formula & space group & method & result \\
\hline
SrGaSi & Pmmm & r2SCAN & average Bader volume per Sr atom 20.1 Å^3; average Bader volume per Ga atom 24.8 Å^3; average Bader volume per Si atom 26.8 Å^3 \\
La4P3Te & P6_3/mmc & r2SCAN+rVV10 & average Bader volume per La atom 23.0 Å^3; average Bader volume per P atom 33.0 Å^3; average Bader volume per Te atom 42.6 Å^3 \\
SrCu6Al & Immm & r2SCAN & average Bader volume per Sr atom 19.5 Å^3; average Bader volume per Cu atom 16.9 Å^3; average Bader volume per Al atom 9.6 Å^3 \\
YGaSn & P3m1 & r2SCAN & average Bader volume per Y atom 17.6 Å^3; average Bader volume per Ga atom 23.6 Å^3; average Bader volume per Sn atom 31.9 Å^3 \\
K3Bi2(AsO4)3 & C2/c & r2SCAN & average Bader volume per K atom 18.8 Å^3; average Bader volume per Bi atom 18.3 Å^3; average Bader volume per As atom 7.9 Å^3; average Bader volume per O atom 16.0 Å^3 \\
Mn3Cr(PO4)6 & R3 & r2SCAN+U & average Bader volume per Mn atom 6.5 Å^3; average Bader volume per Cr atom 6.0 Å^3; average Bader volume per P atom 2.8 Å^3; average Bader volume per O atom 14.6 Å^3 \\
Na2InAcF8 & P2/m & r2SCAN & average Bader volume per Na atom 8.5 Å^3; average Bader volume per In atom 11.3 Å^3; average Bader volume per Ac atom 21.0 Å^3; average Bader volume per F atom 15.2 Å^3 \\
ScZrAu & Cmcm & r2SCAN & average Bader volume per Sc atom 12.0 Å^3; average Bader volume per Zr atom 20.7 Å^3; average Bader volume per Au atom 29.8 Å^3 \\